When the complex formed by a substitutional tantalum impurity at the hafnium site and a substitutional nitrogen impurity at the oxygen site in monoclinic hafnium(IV) oxide (P21/c) (on the O site with 3 Hf neighbours at a mean 2.08 Å, net spin 0 μB at charge +2 and 1 μB at charge +1) is calculated with r2SCAN meta-GGA (remark: one charge is never the lowest (negative U); such energies were too low in their lab check), the vertical emission energy if radiative (electron capture at charge +2) is 0.36 eV.